With rev-vdW-DF2, we obtain for the Cl/Cu(100) penetration TS (Cl at 1.7 atoms/nm², between the most stable on-surface site and the most stable site in the 2.15–4.3 Å subsurface region) (remark: the saddle leads to a state with a displaced host atom) a maximum relaxation distance of any host atom of 0.65 Å and an E_strain(host) of 2.80 eV.

Calculations on an intermediate of the gas-phase oxygen transfer Ir(CH2CHCH2)(CO)3 + N2O → IrO(CH2CHCH2)(CO)3 + N2 (singlet, in which the incoming O or N is bound to a CO's carbon) with PW6B95-D3(BJ)//ωB97X-D3(BJ) (remark: not checked against measurements) yield a H_rel (298 K, separated reactants as zero) of -212.3 kJ/mol.

Calculations on a Zn atom (bonded to 4 O and 1 H; to 5 O without the defect; 2.11 Å from the defect) at an O vacancy holding one H (charge -1; as H on metal; the missing O was bonded to 2 In, 1 Ga and 1 Zn; nearest metals Ga at 1.9 Å, Zn at 2.1 Å, In at 2.2 Å, In at 2.4 Å and In at 3.6 Å) in a-In–Ga–Zn–O with cation ratio In:Ga:Zn = 3:2:1 with LAK on r²SCAN geometries (remark: such values missed their lab check; a learned potential made the glass; it may ionize in a larger cell; metals trap two of the electrons, and in HSE06 such forms are almost never as stable as charge +1) yield a C_Q(⁶⁷Zn) of 19.1 MHz.

With PBEsol on HSE06 geometries, we obtain for the Ti–Zr complex (Ti_Al–Zr_Al) in AlN (charge 0, spin 1, about Cs symmetry, nucleus: Ti with 4 N at 1.99 to 2.10 Å, part of the defect and with the most spin) (remark: transition-metal guests' couplings missed their lab check; the ground state is unsure; the orbital term is left out, and may be large) an axial component of the ⁴⁷Ti hyperfine tensor, (A∥ − a_iso)/2 of -3.68 MHz.

With r²SCAN ΔSCF on HSE06 geometries, we obtain for a Zn atom (bonded to 4 O at 1.96 to 2.02 Å; 2.5 Å from the defect's centre; 3.9 Å into the amorphous InGaZnO4 from the interface) at an O vacancy with added H (charge +3; 1.6 Å into the amorphous InGaZnO4 from the interface) in a stack of Al2O3 on InGaZnO4 (both amorphous) (remark: atoms' shifts narrowly missed their lab check; one small model of the interface; includes a wider rearrangement of the stack; an unsure alignment; atoms move off their sites; the passivant doesn't stay bonded at the defect) a Zn 2p binding energy shift relative to the average inside the defect-free amorphous InGaZnO4 of 1.11 eV.

With r²SCAN-D4/SMD//B3LYP-D4, we obtain for the aqueous Si-Si bond oxidation reaction SiH(SiH3)2-SiH3 + H2O2 (cluster model of silicon) (4 additional explicit water molecules, 1 M etchant, stepwise oxidation) (remark: this method missed its lab check) a free energy of the pre-reaction complex with respect to the isolated reactants at 25 °C of 31.1 kJ/mol, a free energy ΔG_int at 25 °C of the reaction intermediate prior to bond scission relative to the free reactants of 86.8 kJ/mol, a ΔG(isolated reactants → TS2) at 25 °C (Si-O formation, Si-Si and O-O cleavage and 2 H transfers in TS2) of 86.8 kJ/mol and a free energy of the product complex with respect to the isolated reactants at 25 °C of -438.2 kJ/mol.

Calculations on an ordered monolayer of the amine C4H11N (R-NH2 → RNH2*, R = butyl) on bare Pd(111) (3.81 molecules per nm², 1 per cell) with r²SCAN+rVV10 on rev-vdW-DF2 geometries (remark: not checked against measurements; r2SCAN+rVV10's magnetism here may be an artefact) yield a monolayer formation energy per molecule from the uncoated substrate and the vapor (negative values favorable) of -1.39 eV and a work function of the bare surface of 5.34 eV.

With rev-vdW-DF2, we obtain for the formation of SiH2CH3* and H* from SiH3CH3* on the Co/Si-terminated CoSi(100) slab at an initial coverage of 13.7 Si* per nm² (slab cell with a surface area of 1.17 nm²) (remark: this method missed its lab check on clean surfaces' barriers; it binds differently on the clean surface) a TS energy shift, covered minus clean surface, gas-referenced of 1.29 eV.

Calculations on a single Fe adatom on the Pt(111) surface with r²SCAN+rVV10 yield a nearest-neighbor Pt distance at the saddle point of the minimum-barrier hop of 2.33 Å, a transition-state height above the clean surface's topmost atom, for the lowest-barrier hop of 1.72 Å, a net atomic charge from Bader analysis at the saddle of the easiest hop of 0.82 e and an adatom local spin magnetic moment, magnitude, by Hirshfeld analysis at the saddle of the minimum-barrier hop of 3.68 μ_B.

Calculations on an O atom (bonded to 1 In and 3 Zn; 3.14 Å from the defect) at an O vacancy holding two H (charge 0; as two H on metals; the missing O was bonded to 4 Zn; nearest metals Zn at 1.9 Å, Zn at 1.9 Å, Zn at 2.3 Å, Zn at 2.4 Å and Zn at 3.1 Å) in amorphous In-Zn-O with In:Zn = 1:5 with HSE06 on r²SCAN geometries (remark: such values missed their lab check; a learned potential made the glass) yield a NQCC C_Q for ¹⁷O of 2.21 MHz.

With PBEsol on r²SCAN geometries, we obtain for Hf impurity in cubic W (Pm-3n) (remark: the same calculation in r2SCAN missed its lab check on differences between solutes) a Q_vac (equilibrium, from the most stable site) of 6.71 eV.

Calculations on Cr in an interstitial position in cubic ordered AlSb0.125As0.875 (F-43m) (ordered alloy) with r²SCAN yield a Q_Bader(Cr), q = +2 of 0.83 e and a Q_Bader(Cr), q = +1 of 0.67 e.

With TASK, we obtain for the O interstitial near the SiO2/4H-SiC(11-20) interface (on the amorphous SiO2 side of interface 1 at 1.7 Å, 1 O + 1 Si neighbours in the 0 state and 2 Si in the -2 state) (remark: one site in one model; one charge is only metastable; its rebonding leaves an atom further out short of a bond; its depth differs with its charge; the same calculation in HSE06 missed its lab check) an ε(0/-1) − E_VBM, 4H-SiC of -0.34 eV.

Calculations on cyclo[CCHCHCHCH] adsorbed on Si-terminated MnP-type RhSi(011) (axes b < a < c) precovered with 12.6 Si per nm² (slab cell with a surface area of 1.58 nm²) with rev-vdW-DF2 (remark: the surface itself rearranges; the search may have missed a lower arrangement of the layer) yield a q_ads (Bader) of -1.26 e, an adsorption-induced work function shift Δφ of -0.16 eV and a highest-frequency harmonic mode of the adsorbate of 3133 cm⁻¹.

Calculations on an O atom (bonded to 3 In; 3.01 Å from the defect) at interstitial H (charge +1; as a hydroxyl; nearest metals In at 2.6 Å, In at 2.8 Å, In at 2.9 Å, In at 2.9 Å and In at 3.1 Å) in amorphous In-Zn-O with In:Zn = 5:1 with LAK on r²SCAN geometries (remark: such values missed their lab check; a learned potential made the glass) yield a NQCC C_Q for ¹⁷O of 5.16 MHz.

With RPBE on r²SCAN geometries, we obtain for Re diffusing by the vacancy mechanism in cubic OsAl (Pm-3m) (from substitutional Re on the Os sublattice plus an Os vacancy, the most stable pair having Re on an Al site) (remark: the same calculation in r2SCAN missed its lab check; an upper bound) an activation energy of diffusion at a fixed vacancy concentration of 2.64 eV.

Calculations on 2H-MoTe2 (P63/mmc) with Br on 1.56% of the Te sites (4.1×10²⁰ cm⁻³) (bulk layered crystal, periodic array of neutral dopants, at the undoped r2SCAN+rVV10 lattice, site symmetry 3m, no spin-orbit coupling) with TASK on r²SCAN+rVV10 geometries (remark: not checked against measurements; another form is close in energy, and other methods may prefer it) yield an E_K − E_c in the undoped host of 0.027 eV, a valence-band maximum minus the K valence-valley energy, undoped host of 0.038 eV and a doping-induced change in the energy separation between the valence band maximum and the valence valley at K of 0.000 eV.

With r²SCAN ΔSCF on r²SCAN+rVV10 geometries, we obtain for a surface N atom (bonded to H and 3 Ti, and to Zr of the adsorbate; donating an H bond to Cl; 0.1 Å above the adsorbate-free surface's top heavy atom; one of 3 alike) beside intact adsorbed ZrCl4 on NH/TiN(111) (1 ML, bulk-continuation N sites) (at a coverage of 1.08/nm²) (remark: its lab check passed, but had no case like this; an idealized termination) a N 1s core-level binding energy (CLBE, Fermi-level reference, aligned to one measured peak) of 396.85 eV, a N 1s CLS relative to the substrate component of -0.37 eV, a N 1s XPS shift due to initial-state effects, measured from the substrate's own peak of -0.85 eV and a N 1s core-level shift from the substrate line (final-state part only) of 0.48 eV.

Calculations on a Ga atom (bonded to 5 O; 3.80 Å from the defect) at interstitial H (charge -1; as H on metal; nearest metals In at 1.8 Å, Zn at 2.5 Å, Ga at 2.9 Å, In at 3.1 Å and Ga at 3.1 Å) in amorphous InGaZnO4 (cooled at 3 K/ps) with r²SCAN (remark: not checked against measurements; a learned potential made the glass; usually not the lowest form at this charge; includes a lasting rearrangement of the glass; without the cell's charged background, about 0.2 eV higher per unit of positive charge; with the core hole its sign may differ) yield an initial-state contribution to the Ga 1s binding energy shift from the average over Ga atoms in the defect-free film of -0.18 eV and an initial-state contribution to the Ga 1s binding energy shift, referenced to the same atom with no defect present of 0.06 eV.

With r²SCAN ΔSCF on r²SCAN+rVV10 geometries, we obtain for a C atom (in C2H6In; bonded to 3 H and In; one of 2 alike) of the adsorbed product of the step InMe3 → InMe2* + Me* on bare Ge(100), with buckled dimers (p(2×2)) (coverage 0.78 per nm²) (remark: not checked against measurements; the product may have lower forms) a C 1s BE shift relative to C coordinated to 3 H and one In in trimethylindium (TMI) vapor of -1.45 eV, an initial-state C 1s binding energy shift vs. C bonded to 3 H and In in gas-phase InMe3 of 0.50 eV and a ΔE_FS(C 1s) relative to C bonded to 3 H and In in gaseous InMe3 of -1.95 eV.

Calculations on gaseous SnF2(OH) (name: difluoro(hydroxo)tin) with binary-encounter-Bethe (BEB) theory on G0W0 levels//ωB97X-D3(BJ) (remark: not checked against measurements) yield an electron kinetic energy at the ionisation cross-section peak (E_peak) of 95 eV.

Calculations on the gas-phase proton-transfer reaction Mo(OH)3F3 + H2O → Mo(OH)4F2 + HF with ωB97X-D3(BJ) yield a ΔS‡(298 K, 1 bar) relative to separated reactants on the singlet surface of -162.7 J/(mol K) and a change in zero-point energy on going from the free reactants to the singlet transition state of 10.2 kJ/mol.

Calculations on surface-bound I atom on Al-terminated NiAl(100) with detailed balance with unit sticking on optB88-vdW//rev-vdW-DF2 (remark: the same calculation in rev-vdW-DF2 missed its lab check on binding energies) yield a lg(k_des/s⁻¹) at T = 200 °C of -21.3, a lg(k_des/s⁻¹) at T = 300 °C of -15.2 and a lg(k_des/s⁻¹) at T = 400 °C of -10.9.

Calculations on the N–vacancy complex (N_i–Vac_Al) in cubic Zr3Al (Pm-3m) with GGA-PBEsol (remark: not checked against measurements; probably only metastable against splitting into two defects) yield a defect formation energy relative to the lowest-energy N site at the Zr-rich limit where a native defect becomes spontaneous of 1.92 eV, a defect formation energy relative to the lowest-energy N site at the Al-rich limit where a native defect becomes spontaneous of 3.22 eV and a formation energy relative to the most stable N site, at the midpoint of the chemical potential range of 2.57 eV.